DFT results

According to a collision-limit estimate on PBE0-D3(BJ) with Lindemann falloff, the gas-phase reaction cyclo[C(O)CH2CHCHCHCHCHCH] → cyclo[C(O)CH2CHCHCHCHCCH] + H (remark: not checked against measurements; a species has a lower, rearranged form) has a log10 of an upper bound on the rate constant in s⁻¹ (300 °C, in 100 Pa of N2) of -18.7.
At the a collision-limit estimate on r2SCAN-D4//PBE0-D3(BJ) with Lindemann falloff level, the gas-phase reaction Ru(PhEt)(chd) → Ru(PhEt) + chd (PhEt: ethylbenzene, chd: 1,3-cyclohexadiene) (remark: not checked against measurements; the products need a change of spin) shows a log10 of an upper bound on the rate constant in s⁻¹ (300 °C, in 100 Pa of N2) of -11.8.
At the a collision-limit estimate on r2SCAN-D4//PBE0-D3(BJ) with Lindemann falloff level, the gas-phase reaction CH3CHNCH3 → CH3CHNCH2 + H (remark: not checked against measurements) shows a log10 of an upper bound on the rate constant in s⁻¹ (300 °C, in 100 Pa of N2) of -14.2.
According to a collision-limit estimate on ωB97M-V//PBE0-D3(BJ) with Lindemann falloff, the gas-phase reaction Al(CH3O)Cl2 → Al(CH3O)Cl + Cl (remark: not checked against measurements) has a log10 of an upper bound on the rate constant in s⁻¹ (300 °C, in 100 Pa of N2) of -28.4.
According to a collision-limit estimate on CCSD(T)//PBE0-D3(BJ) with Lindemann falloff, the gas-phase reaction Al(acac)I2 → AlI2 + acac (acac: acetylacetonate) (remark: not checked against measurements) has a log10 of an upper bound on the rate constant in s⁻¹ (300 °C, in 100 Pa of N2) of -30.2.
According to a collision-limit estimate on ωB97M-V//PBE0-D3(BJ) with Lindemann falloff, the gas-phase reaction Ni(iPr-dad)2 → Ni(iPr-dad) + iPr-dad (iPr-dad: 1,4-diisopropyl-1,4-diazabutadiene) (remark: not checked against measurements; spin-contaminated; a ground state's spin is unsure; the products need a change of spin) has a log10 of an upper bound on the rate constant in s⁻¹ (300 °C, in 100 Pa of N2) of -0.3.
According to a collision-limit estimate on CCSD(T)//PBE0-D3(BJ) with Lindemann falloff, the gas-phase reaction SiF2(CH3)2 → SiF2(CH2)(CH3) + H (remark: not checked against measurements) has a log10 of an upper bound on the rate constant in s⁻¹ (300 °C, in 100 Pa of N2) of -21.4.
According to a collision-limit estimate on ωB97M-V//PBE0-D3(BJ) with Lindemann falloff, the gas-phase reaction Sc(MeCp)3 → Sc(MeCp)2 + MeCp (remark: not checked against measurements) has a log10 of an upper bound on the rate constant in s⁻¹ (300 °C, in 100 Pa of N2) of -5.7.